First-principles data

* Ir_Zr substitutional defect in amorphous ZrB2, averaged over sites: RPBE on r²SCAN geometries (remark: not checked against measurements; a learned potential made the glass; some hops don't start from their lowest state; some hops differ from the host atom's; sites were chosen for an easy hop of the host's atom) binding energy of the solute–V_Zr pair at neighbouring sites (positive = bound) 0.11 eV, vacancy-mechanism activation energy referenced to Zr self-diffusion, ΔE_m − E_b with E_b positive for attraction 0.05 eV
* Na_Zr substitutional defect in amorphous Ni50Zr50, averaged over sites: PBEsol on r²SCAN geometries (remark: not checked against measurements; a learned potential made the glass; only 1 site gave a value; sites were chosen for an easy hop of the host's atom) binding energy of the solute–V_Zr pair at neighbouring sites (positive = bound) 0.17 eV, activation barrier for a jump into an adjacent vacant Zr site 0.11 eV